{"formula": "Ca2AgAu3", "sg": "Cm", "xc": "DFT (r2SCAN)", "interband contribution to ε2 at 3 eV": 5.8, "interband contribution to ε2 at 5 eV": 5.0}
{"formula": "SrCu2Al5", "sg": "Immm", "xc": "DFT (r2SCAN)", "ħω_p (intraband, unscreened) [eV]": 5.07, "unscreened plasma energy (minimum over polarisation directions) [eV]": 4.40, "energy of the lowest-lying plasmon [eV]": 14.06, "absorptance averaged over the solar spectrum in the opaque limit [%]": 39, "VLT (10 nm film) [%]": 11, "spectral width of the hyperbolic regime [eV]": 0.06}
{"formula": "K3Pd3As2", "sg": "R-3m", "xc": "r2SCAN+rVV10", "enthalpy of formation [eV atom⁻¹]": -0.47}
{"formula": "Sr3CoFe2O9", "sg": "C2/m", "xc": "r2SCAN+U", "C44 [GPa]": 88.6, "C55 [GPa]": 90.3, "C66 [GPa]": 95.7, "C15 [GPa]": -0.3, "C25 [GPa]": 8.0, "C35 [GPa]": 2.2}
{"formula": "YWFe11", "sg": "Imm2", "xc": "DFT (r2SCAN)", "DOS at EF [per eV per atom]": 0.61}
{"formula": "SrEuTcH6", "sg": "F-43m", "xc": "DFT (r2SCAN)", "enthalpy of formation [eV atom⁻¹]": -0.55}
{"formula": "ScIr3Al2", "sg": "P4/mmm", "xc": "DFT (r2SCAN)", "remark": "metallic, and in good metals electrons carry most of the heat", "Wiedemann–Franz estimate of the electron thermal conductivity in PBEsol at 300 K [W/(m K)]": 86, "Pugh's ratio B/G": 2.46, "speed of longitudinal sound waves [km/s]": 5.14, "shear sound velocity [km/s]": 2.64, "average sound velocity [km/s]": 2.95, "Debye temperature TD [K]": 361, "lower limit of lattice thermal conductivity [W/(m K)]": 0.98}
{"formula": "Ca4CuIn", "sg": "C2/c", "xc": "DFT (r2SCAN)", "DOS at EF [per eV per atom]": 0.61}